DFT results

## HfO8Si3 (Fmm2)
DFT-r2SCAN results
remark: doubtful
hole mass (harmonic mean over directions): 1.870 m_e

## O2SnZn (P4mm)
PBEsol+D3(BJ) results
hole mass (harmonic mean over directions): 1.231 m_e

## La4O9Y2 (C2/m), +3% (001) biaxial strain
DFT-PBE results
remark: doubtful
hole mass (harmonic mean over directions): 3.965 m_e

## B2 CsI
DFT-PBE results
hole mass (harmonic mean over directions): 1.001 m_e

## orthorhombic La2O7Ti2 (Cmc2_1), applied [010]–[100] shear of +2.4%
r2SCAN+SOC results
remark: doubtful
hole mass (harmonic mean over directions): 3.537 m_e

## O2Ti-II (Pbcn), -1% [010] uniaxial strain
vdW-DF-cx results
hole mass (harmonic mean over directions): 2.049 m_e
experiment: unstrained O2Ti (anatase, I41/amd): hole mass 0.8 m_e

## AlAs6GaIn4 (Cm)
DFT-r2SCAN results
hole mass (harmonic mean over directions): 0.083 m_e

## GeO7Sc2Si (Cm)
DFT-PBE results
remark: doubtful
hole mass (harmonic mean over directions): 3.008 m_e

## AlAs3GaIn (P3m1)
DFT-PBE results
remark: doubtful: the gap is so narrow that the bands may be inverted
hole mass (harmonic mean over directions): 0.076 m_e

## Al2BN4Sc (Pm), cell parameters taken from GaAl2BN4
DFT-PBE results
remark: doubtful
hole mass (harmonic mean over directions): 3.808 m_e

## InN5Sc2Y2 (R3m)
DFT-PBEsol results
hole mass (harmonic mean over directions): 0.412 m_e

## AgBiCl4, isolated sheet, cell parameters taken from NaBiCl4
DFT-PBE results
remark: doubtful
hole mass (harmonic mean over directions): 1.388 m_e

## O6Sr2TiZr (I4/m), -3% (110) biaxial strain
DFT-PBE results
remark: doubtful
hole mass (harmonic mean over directions): 2.125 m_e

## Pb2ZrTiO6 (Pmm2), +1.6% biaxial strain in the (001) plane, other dimensions held
DFT-PBEsol results
remark: doubtful
hole mass (harmonic mean over directions): 0.558 m_e

## HfO6Sr2Ti (Pmm2)
rev-vdW-DF2 results
remark: doubtful
hole mass (harmonic mean over directions): 1.404 m_e

## BaCaO6Zr2 (Pmm2)
DFT-PBE results
remark: doubtful
hole mass (harmonic mean over directions): 1.607 m_e